Within derived from first-order quasi-harmonic phonons in HSE06 (with r²SCAN's k-mesh correction), columbite TiO2 is found to have a spread of the thermal expansion among the three axes at 300 K by HSE06 of 3.8 10⁻⁶/K.